DFT results

| Compound | Case | Theory | Remark | M_tot (spin) for charge state +1 [μ_B] | Minimum aluminum–aluminum separation across the vacancy in the +1 charge state [Å] | Largest Hirshfeld atomic magnetic moment, on Al, in charge state +1 [μ_B] |
|---|---|---|---|---|---|---|
| an O vacancy near the interface of amorphous Al2O3 on amorphous In3GaZn2O8 | 4.2 Å into the amorphous Al2O3 from interface 1, at a site bonded to 3 Al | DFT-HSE06 | one site in one model | 1 | 2.94 | 0.20 |